Crystal  Space group  Method  Cohesive energy [eV/atom]  States at Fermi level [per eV per atom]
AgRh2Ir3Sb4Te8  P-3  r2SCAN+rVV10  4.19  0.156
rhombohedral SnAs2S2  No. 166  r2SCAN+rVV10  3.45  0.087